| Formula | Space group | Method | Remark | Excess enthalpy over a mechanical mixture of P3m1 HfZrSi2C4 and P3m1 HfWSi2C4 [meV atom⁻¹] |
|---|---|---|---|---|
| Hf3ZrW2Si6C12 | P31m | WC | doubtful: it includes the strain energy of another functional's geometry | -10.36 |